Compound & Symmetry & Theory & Result \\
\hline
InSnSb$_2$ & R$\bar{3}$m & r2SCAN+rVV10 & mean Bader charge on indium atoms 0.46 e; mean Bader charge on tin atoms 0.39 e; mean Bader charge on antimony atoms -0.42 e \\
La$_5$Ge$_2$P$_2$ & Cmce & r2SCAN+rVV10 & mean Bader charge on lanthanum atoms 1.36 e; mean Bader charge on germanium atoms -1.59 e; mean Bader charge on phosphorus atoms -1.81 e \\
YScAl & Cmcm & r2SCAN & mean Bader charge on yttrium atoms 1.29 e; mean Bader charge on aluminum atoms -1.90 e \\
YRh$_5$InAs$_2$ & P4/mmm & r2SCAN & mean Bader charge on yttrium atoms 1.85 e; mean Bader charge on rhodium atoms -0.42 e; mean Bader charge on indium atoms 0.79 e; mean Bader charge on arsenic atoms -0.28 e \\
Fr$_2$Zn$_3$S$_4$ & Ibam & r2SCAN+rVV10 & mean Bader charge on francium atoms 0.82 e; mean Bader charge on zinc atoms 0.92 e; mean Bader charge on sulfur atoms -1.10 e \\
YbOCl & R-3m & r2SCAN+rVV10 & mean Bader charge on ytterbium atoms 2.11 e; mean Bader charge on oxygen atoms -1.38 e; mean Bader charge on chlorine atoms -0.73 e \\
langbeinite-type Rb$_2$Ca$_2$(SO$_4$)$_3$ & - & r2SCAN & mean Bader charge on rubidium atoms 0.91 e; mean Bader charge on calcium atoms 1.69 e; mean Bader charge on sulfur atoms 4.10 e; mean Bader charge on oxygen atoms -1.46 e \\
TiNi$_6$In & P$\bar{6}$m2 & r2SCAN & mean Bader charge on titanium atoms 1.45 e; mean Bader charge on nickel atoms -0.34 e; mean Bader charge on indium atoms 0.58 e \\